HSE12 gives the (100) surface plane of Mg$_{3}$Ag$_{2}$Ga$_{9}$ (No. 12) (thickness t = 12.0 Å) (remark: doubtful: it includes the strain energy of another functional's geometry) an E$_{surf}$ of 0.8 J m⁻².
PBEsol predicts that the (001) surface plane of Mo$_{2}$Ge$_{3}$ (No. 12) (thickness t = 8.0 Å) has an E$_{surf}$ of 1.7 J m⁻².
r2SCAN predicts that the (110) surface plane of IrRh$_{3}$ (No. 47) (thickness t = 4.4 Å) has an E$_{surf}$ of 2.3 J m⁻².
SevenNet-l3i5 (machine-learned potential) predicts that the (10$\bar{1}$0) surface plane of IrCu$_{3}$ (No. 194) (thickness t = 13.4 Å) has an E$_{surf}$ of 1.5 J m⁻².
LDA predicts that the (110) surface of PdAuAgCu (P4mm) (8.1 Å film) (remark: doubtful: it includes the strain energy of another functional's geometry) has an E$_{surf}$ of 1.8 J m⁻².
PBEsol gives the (110) surface plane of IrRh (No. 59) (thickness t = 4.4 Å) an E$_{surf}$ of 2.6 J m⁻².
HSE06 gives the (100) surface of SrRhGa (P4/nmm) (13.1 Å film) (remark: doubtful: it includes the strain energy of another functional's geometry) an E$_{surf}$ of 1.0 J m⁻².
HSEsol predicts that the (100) surface plane of MgLaY (No. 107) (thickness t = 7.5 Å) (remark: doubtful: it includes the strain energy of another functional's geometry) has an E$_{surf}$ of 0.9 J m⁻².
PET-OMAD-S (machine-learned potential) predicts that the (10$\bar{1}$0) surface plane of Cu$_{5}$Si (pentacopper silicide) (No. 189) (thickness t = 15.2 Å) has an E$_{surf}$ of 1.7 J m⁻².
TM gives the (10$\bar{1}$0) surface plane of V (vanadium metal) (No. 229) (thickness t = 11.1 Å) (remark: doubtful: it includes the strain energy of another functional's geometry) an E$_{surf}$ of 3.3 J m⁻². As measured, V (bcc, Im-3m) has a mean surface energy of 2.5 J/m².
r²SCAN+rVV10 gives the (100) surface plane of Rh$_{2}$Si (No. 62) (thickness t = 8.0 Å) an E$_{surf}$ of 2.7 J m⁻².
HSE06 predicts that the (110) surface plane of V$_{4}$W$_{3}$Cr (No. 123) (thickness t = 10.7 Å) (remark: doubtful: it includes the strain energy of another functional's geometry) has an E$_{surf}$ of 3.2 J m⁻².
PBEsol gives the (110) surface plane of Mo$_{2}$GeSi$_{3}$ (No. 99) (thickness t = 6.8 Å) an E$_{surf}$ of 2.3 J m⁻².
HISS predicts that the (010) surface of RbBi2Br7 (P-1) (9.1 Å film) (remark: doubtful: it includes the strain energy of another functional's geometry) has an E$_{surf}$ of 0.0 J m⁻².
r2SCAN gives the (010) surface of La6GeTe5 (C2/m) (13.5 Å film) an E$_{surf}$ of 0.7 J m⁻².
r2SCAN predicts that the (10$\bar{1}$0) surface plane of Sc$_{2}$HfB$_{6}$ (No. 191) (thickness t = 18.8 Å) has an E$_{surf}$ of 3.1 J m⁻².
LDA predicts that the (100) surface plane of LaGa$_{3}$Al (No. 107) (thickness t = 6.7 Å) (remark: doubtful: it includes the strain energy of another functional's geometry) has an E$_{surf}$ of 0.9 J m⁻².
PBEsol predicts that the (100) surface of HoAu2Si2 (I4/mmm) (8.5 Å film) has an E$_{surf}$ of 1.3 J m⁻².
HSE06 gives the (100) surface plane of In$_{3}$Al$_{2}$Sb$_{5}$ (No. 44) (thickness t = 9.0 Å) an E$_{surf}$ of 0.5 J m⁻².
HSE06 gives the (100) surface of GaAl2BN4 (I-4) (4.2 Å film) (remark: doubtful: it includes the strain energy of another functional's geometry) an E$_{surf}$ of 2.0 J m⁻².
MACE-MPA-0 (machine-learned potential) gives the (110) surface plane of orthorhombic barium vanadium trisulfide (thickness t = 17.2 Å) an E$_{surf}$ of 0.3 J m⁻².
r²SCAN+SOC predicts that the (110) surface of Li2PtAl (F-43m) (6.4 Å film) has an E$_{surf}$ of 1.1 J m⁻².
r2SCAN predicts that the (100) surface of Pt8Ag (I4/mmm) (20.2 Å film) has an E$_{surf}$ of 1.9 J m⁻².
vdW-DF predicts that the (001) surface plane of ZrIr$_{2}$Si (No. 63) (thickness t = 10.3 Å) (remark: doubtful: it includes the strain energy of another functional's geometry) has an E$_{surf}$ of 2.9 J m⁻².